DFT results

[r²SCAN] CeAuGe (P6_3mc, no. 186), (10-12) face, Au termination above Ge and 2 Ce: work function = 3.57 eV
[r²SCAN] CrB-type calcium monosilicide, (110) face, Ca termination above Si: work function = 2.25 eV
[r²SCAN] YNiB4 (I4/mmm, no. 139), (110) face, a half layer of B termination above B and Y: work function = 3.72 eV
[r²SCAN] Ca3Ir3Zn (Cmcm, no. 63), (010) face, 2 Ca termination above Ir: work function = 2.31 eV
[r²SCAN] perovskite EuPdH3, (111) face, Pd termination above EuH3: work function = 2.95 eV
[r²SCAN] Y3GaN (Pm-3m), (111) surface, ending in N over Y3Ga: work function = 4.27 eV
[r²SCAN] Ag (silver) (Fm-3m, no. 225), (100) face, Ag termination above Ag: work function = 4.22 eV; vs experiment: work function 4.64 eV (fcc, single crystal, (100) face)
[r²SCAN] Y3Ni2In3 (P-62m), (10-10) surface, ending in In over Ni: work function = 4.27 eV
[r²SCAN] Pu2Pt2In (P4/mbm, no. 127), (110) face, Pu termination above Pt: work function = 2.94 eV
[r²SCAN] MnNiP (P-62m, no. 189), (11-21) face, 2 P termination above 2 Mn: work function = 4.51 eV
[r²SCAN] TbAuGe (P6_3mc, no. 186), (10-10) face, a half layer of Tb termination above AuGe: work function = 2.40 eV
[r²SCAN] Y4TaN5 (I4), (101) surface, ending in N over Y: work function = 2.07 eV